Computed values

Compound; Symmetry; System; Theory; Result
titanium orthosilicate(100) surface; Cmmm; thickness t = 12.6 Å; PBEsol; computed min. direct gap 1.184 eV
CrZrTi3N5; Cm; -; optB86b-vdW; magnetic moment per atom 0.15 μB/atom
Ga4Mn; Im-3m; neutral Ga on the Mn site (Ga_Mn), supercell of 30 atoms; PBEsol; "average outward movement of the atoms coordinating the defect site 0.063 Å; maximum atomic displacement in the host lattice 0.067 Å"
Sn2CuAg2Pd3; Pmm2; -; r2SCAN; "lattice parameter along the a axis 4.655 Å; cell length b 5.783 Å; cell length c 4.905 Å"
ordered AlAs0.25Sb0.75(010) surface; Cm; thickness t = 10.7 Å; LDA; computed VBM–CBM gap 0.52 eV
NiMnTe2; P-3m1; -; PBE; magnetic moment per atom 0.81 μB/atom
AuPd; R-3m; substitutional Pt impurity at the Au site (Pt_Au), +0.8% biaxial strain in the (0001) plane (cubic {111}), 1 in 16 substituted; PET-MAD-S 1.6 (machine-learned potential); substitutional energy 0.23 eV
NiTiCl6; R3; sheet, 1 layer; rev-vdW-DF2; cleavage energy 0.22 J/m^2